First-principles data

We ran r²SCAN-D4//ωB97X-D3(BJ) on the reactant complex of the gas-phase oxidative addition Rh(EtCp) + CH3CH2I → Rh(C2H5)(EtCp)I (triplet state) (remark: not checked against measurements) and found that its ΔH(298 K) relative to separated reactants is -119.4 kJ mol⁻¹. We ran GGA-PBEsol on Au2 cluster adsorbed on clean InP(110) (minimum-energy configuration found, non-reacted with the surface) (remark: the same calculation in r2SCAN+rVV10 missed its lab check) and found that its energy per atom relative to the bulk metal is 0.56 eV and its average binding energy per atom of the supported cluster, free-atom reference (positive = bound) is 3.17 eV. We ran PBE0-D4//rev-vdW-DF2 on gaseous Ti2(dmae)4(C2H4O2)2 in the saturated vapor over solid Ti2(dmae)4(C2H4O2)2 (C2H4O2 has SMILES [O-]CC[O-]) (molecular crystal, space group P-1, 1 formula unit per primitive cell) (remark: the same calculation in rev-vdW-DF2 missed its lab check on differences between like compounds; melting and decomposition are ignored; this method overstates metal-organics' vapor pressures, on average over tenfold) and found that its mole fraction at the temperature giving a vapor pressure of 1 Torr is 0.49. When GaSb (F-43m) with Ge replacing 3.12% of the Ga atoms (5.5×10²⁰ cm⁻³) (periodically arranged neutral dopants, cell fixed to the undoped r2SCAN+rVV10 one) is calculated with r²SCAN (remark: rough, as the carriers share unlike valleys), the mean lattice strain Δa/a on cell relaxation is 0.150 % and the linear lattice dilation per unit dopant density is 2.73 Å³. When the band of the Si-H stretch of SiH bonded to three Si (one mode per cell) at the reacting site after the step BH3(g) → BH2* + H* (at neighbouring atoms of two dimers in one row (bare Si and bare Si)) on otherwise H-covered Si(001)-2×1 (2.4 nm² cell) is calculated with r²SCAN+rVV10 (remark: the product may have lower forms), the bond length averaged over the stretching bonds is 1.487 Å and the Cartesian force constant of the bonded pair projected onto the bond axis is 16.6 eV/Å². When a Cl atom (in C10H10ClHf; bonded to Hf; accepting an H bond from O) of reacted HfCp2Cl2 (split into C10H10ClHf (on O) and Cl (on Zr)) on hydroxylated monoclinic ZrO2(-111) surface (4.5 bridging OH/nm²) (adsorbed at a surface density of 0.75 × 10¹⁴ per cm²) is calculated with r²SCAN ΔSCF on r²SCAN+rVV10 geometries (remark: not checked against measurements; other products may be lower), the core-level Cl 2p3/2 binding-energy shift (relative to Cl bonded to Hf in gaseous HfCp2Cl2) is -0.47 eV, the initial-state part of the Cl 2p3/2 shift (relative to Cl bonded to Hf in gaseous HfCp2Cl2) is 0.47 eV and the final-state (screening) part of the Cl 2p3/2 shift (relative to Cl bonded to Hf in gaseous HfCp2Cl2) is -0.94 eV. When Si on Al's site in α-Al2O3 in R-3c (net spin 1 μB at charge 0 and 0 μB at charge -1, in a metastable form at charge -1) is calculated with HISS (remark: one charge is never the lowest (negative U); such values missed their lab check), the free-to-bound emission linewidth at 0 K (hole capture in charge state -1) is 0.89 eV. We ran PBEsol ΔSCF on r²SCAN+rVV10 geometries on an O atom (in C9H21O3Ti; bonded to C and Ti, and to Hf of the surface; one of 2 alike) of the adsorbed product of the step Ti(OiPr)4 → Ti(OiPr)3* + OiPr* on bare monoclinic HfO2(-111) (coverage 0.76 per nm²) (remark: its lab check passed, but had no case like this; the product may have lower forms) and found that its O 1s core ionization energy (relative to the vacuum level of the surface with no adsorbate, calibrated using one experimental peak) is 537.00 eV and its O 1s chemical shift referenced to the substrate's own O 1s line is 1.34 eV.